Computed values

Calculations on tetragonal NiMnIn₂ (space group P4/mmm) with PET-OMat-S (machine-learned potential) yield an atomic volume of 16.6 Å3/atom. Calculations on FeB-type ZrSi with r²SCAN (remark: doubtful: the average over energy may be far from the value at the Fermi level itself, and can even change the other way) yield a density of electronic states g(E) within roughly 0.4 eV on either side of the Fermi level of 0.278 states/eV per atom.